Calculated properties

Compound & Symmetry & Theory & E$_{f}$ [eV per atom] \\
\hline
O$_{6}$RhSb$_{2}$ & #136 & r2SCAN & -1.28 \\
CoCuZr & #63 & r2SCAN & -0.16 \\
Al$_{2}$KNaSi$_{2}$ & #99 & r2SCAN & -0.14 \\
Br$_{7}$Na$_{3}$Tc & #8 & r²SCAN+rVV10 & -1.18 \\
Bi$_{2}$Cs$_{3}$NdTe$_{6}$ & #12 & r²SCAN+rVV10 & -1.05 \\
C5H7N3O3 & P21/c & r²SCAN+rVV10 & -0.25 \\
C$_{11}$H$_{15}$N$_{3}$OS & #2 & r²SCAN+rVV10 & -0.14 \\
CdCu$_{2}$F$_{9}$Tl$_{3}$ & #164 & r2SCAN & -2.00 \\
Cl$_{12}$CuMg$_{5}$ & #12 & r²SCAN+U+rVV10 & -1.91 \\
BrCl$_{2}$Eu & #6 & r²SCAN+rVV10 & -2.19 \\
K$_{2}$LaS$_{4}$U & #10 & r²SCAN+rVV10 & -1.99 \\
Ga$_{3}$Mg & #139 & r2SCAN & -0.03 \\
Cs3BAs2 & C2/c & r²SCAN+rVV10 & -0.56 \\
Al$_{2}$Au$_{8}$In & #12 & r2SCAN & -0.22 \\
Na$_{6}$O$_{6}$W & #148 & r2SCAN & -1.98 \\
AsAuMnO & #129 & r2SCAN & -0.70 \\